Simulation summary

At the DFT-LDA level, MgTiNiCu in F-43m, no. 216 shows an atomic volume of 13.1 A^3/atom.